Formula  Space group  Theory  Result
BaMnP2S8  P-3  DFT (r2SCAN)  mn* parallel to the (001) plane 1.7 m_e; effective mass of electrons along the crystallographic c axis 4.8 m_e
Sr2Pb2DyCu3O8  P4/mmm  DFT (r2SCAN)  mn* parallel to the (001) plane 0.69 m_e; effective mass of electrons along the crystallographic c axis 3.2 m_e
RbKRh2O4  P-6m2  DFT (r2SCAN)  mn* parallel to the (001) plane 1.8 m_e; effective mass of electrons along the crystallographic c axis 2.9 m_e
C10H8Br2N2Zn  C2/c  r2SCAN+rVV10  me* at 6° from [101] 11 m_e; electron effective mass along [010] 15 m_e; me* at 14° from [10−1] 30 m_e
RbBaMnS4  P2_1/m  r2SCAN+rVV10  me* at 19° from a 0.74 m_e; electron effective mass along [010] 0.91 m_e; effective mass of electrons at an angle of 19° to the normal of the ab plane 2.4 m_e
CuTaO3  Pnma  DFT (r2SCAN)  me*[100] 0.54 m_e; electron effective mass along [010] 0.64 m_e; effective mass of electrons along the crystallographic c axis 0.86 m_e
Rb2AgBrCl3  Amm2  r2SCAN+rVV10  electron effective mass along [010] 4.0 m_e; effective mass of electrons along the crystallographic c axis 7.5 m_e
Sr6Bi3As  P2_1/c  r2SCAN+rVV10  electron effective mass in a direction tilted 9 degrees from the c axis 0.13 m_e; electron effective mass along [010] 0.14 m_e; electron eff. mass (9° off the (100) normal) 0.15 m_e
FeScO2Cl2  Pmm2  r2SCAN+U+rVV10  me*[100] 22 m_e
K2HgTeSe  P2_1/m  r2SCAN+rVV10  electron effective mass along [010] 0.15 m_e; me* at 21° from [101] 0.51 m_e; me* at 7° from [10−1] 3.2 m_e
LiBiO2  Ibam  r2SCAN+rVV10  effective mass of electrons along the crystallographic c axis 0.17 m_e; me*[100] 0.30 m_e
C23H34O3  P1  r2SCAN+rVV10  [1−10]-direction electron mass 7.8 m_e
K2MnPO3F4  P2_1/c  r2SCAN+U  me*[100] 38 m_e
lithium scandate  I4_1/amd  DFT (r2SCAN)  mn* parallel to the (001) plane 0.56 m_e; effective mass of electrons along the crystallographic c axis 2.3 m_e
K3AlO3  C2/m  DFT (r2SCAN)  me* at 15° from [101] 0.45 m_e; electron effective mass along [010] 0.47 m_e; me* at 11° from [10−1] 0.49 m_e
Sr2YbSbBr3  P4/mmm  r2SCAN+rVV10  mn* parallel to the (001) plane 0.51 m_e; effective mass of electrons along the crystallographic c axis 0.33 m_e
Mn5O8  R-3m  r2SCAN+U  mn* parallel to the (001) plane 1.7 m_e; effective mass of electrons along the crystallographic c axis 2.1 m_e
Sc2PuBr6  C2/m  r2SCAN+rVV10  electron effective mass along [010] 3.9 m_e
Bi4NiS7  C2/m  DFT (r2SCAN)  me*[100] 1.2 m_e; electron effective mass along [010] 1.2 m_e
PdTcF6  R-3  DFT (r2SCAN)  mn* parallel to the (001) plane 7.8 m_e; effective mass of electrons along the crystallographic c axis 8.6 m_e
Y2AlF9  P-3m1  DFT (r2SCAN)  mn* parallel to the (001) plane 0.65 m_e; effective mass of electrons along the crystallographic c axis 0.67 m_e
CsGeVCl6  P312  r2SCAN+U+rVV10  mn* parallel to the (001) plane 4.6 m_e
K2BaUTe4  P2/m  r2SCAN+rVV10  electron effective mass along [010] 2.2 m_e; me* at 19° from a 43 m_e
C8H6MoO3  P2_1/c  r2SCAN+rVV10  electron effective mass along [010] 15 m_e; electron eff. mass (4° off the (100) normal) 18 m_e; electron effective mass in a direction tilted 4 degrees from the c axis 22 m_e
AgBi2F12  P-1  r2SCAN+rVV10  effective mass of electrons at an angle of 3° to the crystallographic b axis 14 m_e; electron eff. mass (10° off the (100) normal) 47 m_e
TmWO4Br  P-1  DFT (r2SCAN)  effective mass of electrons at an angle of 25° to the crystallographic b axis 1.4 m_e; electron eff. mass (23° off the (100) normal) 1.8 m_e; me* at 16° from [011] 2.3 m_e
K2PbBeBr6  R3  r2SCAN+rVV10  mn* parallel to the (001) plane 0.96 m_e; effective mass of electrons along the crystallographic c axis 0.98 m_e
ferric chloride  P312  r2SCAN+U+rVV10  mn* parallel to the (001) plane 7.8 m_e
Ba3LaZnWReO12  R3m  DFT (r2SCAN)  mn* parallel to the (001) plane 1.6 m_e
Ag4Mo5O17  P-1  DFT (r2SCAN)  me* at 11° from [01−1] 2.2 m_e; me* at 3° from [011] 5.7 m_e; electron eff. mass (3° off the (100) normal) 34 m_e
TlCuF2  P2_1/m  r2SCAN+rVV10  me* at 10° from [10−1] 0.54 m_e; electron effective mass along [010] 1.5 m_e; me* at 9° from [101] 2.0 m_e
C5H8FNO2  P2_12_12_1  r2SCAN+rVV10  effective mass of electrons along the crystallographic c axis 1.7 m_e; me*[100] 2.2 m_e; electron effective mass along [010] 2.4 m_e